DFT-PBE run on Zr2HfS6, isolated sheet finished: ionization potential = 6.33 eV